a-SiO2 surface at a coverage of 4.1 F nm⁻², etch step (*O)2SiF2 + ClF3(g) → (*O)SiF3 + *OClF2 (ClF3 breaking the Si-O back bond), Si center, neighbors before reaction F (1.56 Å), F (1.58 Å), O (1.60 Å) and O (1.61 Å), scission of the 1.61 Å bond, 1.45 nm² cell
functional: r2SCAN+rVV10
remark: not checked against measurements; one patch of a glass that a learned potential made; one site of one small amorphous model; the surface is metastable, as it has a lower form
adsorption energy before reaction (negative if bound): -0.54 eV
reaction energy (from the separated reactants to the product): -0.24 eV